| compound | space group | theory | X-ray absorption cross section at the first maximum of the sulfur K edge from the Bethe–Salpeter equation [Mb] |
|---|---|---|---|
| rhombohedral ordered Bi2Te1.5S1.5 | #160 | the Bethe-Salpeter equation for an X-ray absorption spectrum (on r²SCAN's bands) | 0.43 |
| monoclinic SOF2 | #8 | the Bethe-Salpeter equation for an X-ray absorption spectrum (on r²SCAN's bands) | 0.72 |
| SiSF8 | R3 | the Bethe-Salpeter equation for an X-ray absorption spectrum (on r²SCAN's bands) | 1.47 |